DFT results

Calculations on the (111) surface of Ca2CrO4 (Pbam) with DFT (r2SCAN) yield a work function φ of 2.77 eV.
With DFT (r2SCAN), we obtain for a neutral Fe vacancy in L10 FePt (P4/mmm) a change in total supercell magnetisation on introducing a vacancy of -1.93 Bohr magnetons.
Calculations on the point defect H<sub>i</sub> in PdNb<sub>8</sub>Si<sub>2</sub>Sb<sub>4</sub> (I-42m) with DFT (r2SCAN) yield an interstitial hydrogen binding energy of -0.34 eV, a volume change on inserting one H atom of 3.6 Å3 and a change in total magnetic moment of the cell on adding one H atom of 0.00 Bohr magnetons.
With hybrid DFT (HSE06), we obtain for Bi4Si3O11(O2) (C2) a net magnetic moment μ of 0.00 μB per atom.
Calculations on FeInV2O8 (C2/m) with r²SCAN+U yield a largest atom-resolved magnetic moment of 4.01 Bohr magnetons, a spontaneous magnetization of 0.00 T and a magnetic energy difference ΔE = E<sub>other</sub> − E<sub>FM</sub> (lowest-energy other order) of -4 meV per magnetic atom.
With the study of a defect (r²SCAN+rVV10, against HSE06's band edges, with one trapped carrier's self-interaction removed), we obtain for Zn on Al's site in MgAlSbTe (Pmn21) a mid-gap defect formation energy in the most favourable chemical-potential limit of 0.01 eV.
Calculations on the (100) surface plane of TiLuO<sub>3</sub> perovskite with r²SCAN+U yield a cation-site CO adsorption energy of -1.30 eV.
With DFT (PBEsol), we obtain for YBC (Cmcm) a theoretical density of 4.92 g/cc, a ΔE vs. competing phases of 63 meV per atom and a DOS(E<sub>F</sub>) of 0.18 per eV per atom.
Calculations on germanium dioxide (Pbca) with hybrid DFT (HSE06) yield a ΔE<sub>f</sub> of -1.64 eV/atom. In the lab, GeO2 (phase not stated) shows a formation enthalpy of -538 kJ/mol, or -1.86 eV/atom (298 K).
With DFT (r2SCAN), we obtain for Ba<sub>6</sub>OSe<sub>2</sub>F<sub>6</sub> (P-31m) a net magnetic moment μ of 0.00 μB per atom.
With DFT (r2SCAN), we obtain for KBa<sub>5</sub>BiZn<sub>3</sub>Ge<sub>5</sub>O<sub>21</sub> (P2<sub>1</sub>) a theoretical density of 5.08 g/cc, a ΔE vs. competing phases of 60 meV per atom and a cohesive energy E<sub>c</sub> of 4.84 eV/atom.
With DFT (r2SCAN), we obtain for Mg5Ta3N8 (R-3m) an incompressibility of 212 GPa.
Calculations on Ti15P2S31 (R3m) with HSE06+D3 yield a net magnetic moment μ of 0.00 μB per atom.
With DFT (r2SCAN), we obtain for Mo<sub>4</sub>Ti<sub>12</sub>N<sub>15</sub> (P4/mmm) a volume per atom of 9.8 Å³ per atom.
With DFT (r2SCAN), we obtain for AgCu3O4 (Pmmm) an incompressibility of 137 GPa.
With DFT (r2SCAN), we obtain for ZrGeSi (Cmcm) a G of 90 GPa and an elastic modulus of 218 GPa.
With HSEsol, we obtain for LaSbS3 (R3c) a volume per atom of 31.9 Å³ per atom.
With DFT (r2SCAN), we obtain for Pt<sub>4</sub>KSi<sub>4</sub> (I422) a ΔE<sub>f</sub> of -0.75 eV/atom.
Calculations on thallium fluoride (P4/nmm) with r²SCAN+rVV10 yield a theoretical density of 9.12 g/cc and a cohesive energy E<sub>c</sub> of 3.51 eV/atom. Experimentally, TlF (Pbcm) has a density of 8.23 g/cm³ (277 K) and a cohesive energy of 582 kJ/mol (heats of formation).
Calculations on Zr2VAl3 (P4/mmm) with DFT (r2SCAN) yield a net magnetic moment μ of 0.00 μB per atom.
Calculations on RbAu3Ga4 (P4/mmm) with r²SCAN+rVV10 yield a volume per atom of 21.4 Å³ per atom.
With DFT (r2SCAN), we obtain for VB<sub>3</sub> (C2/m) a ΔE<sub>f</sub> of -0.51 eV/atom.
With r²SCAN+rVV10, we obtain for HfBiS<sub>3</sub>Cl (Pnma) (remark: with spin-orbit coupling) a ΔE vs. competing phases of 67 meV per atom.
Calculations on Ni<sub>16</sub>Y<sub>6</sub>Si<sub>7</sub> (Fm-3m) with DFT (r2SCAN) yield a net magnetic moment μ of 0.00 μB per atom.